Computed values

Q: What does DD-r2SCAN give for Sr on Hf's site next to W on Hf's site in monoclinic HfO2 (space group P21/c) (in its lowest form at each charge) (remark: not checked against measurements)?
A: The relaxation volume (charge -2, Fermi level at the valence band top) is 13.8 Å³ and the relaxation volume (charge -2, Fermi level at the conduction band bottom) is 11.3 Å³.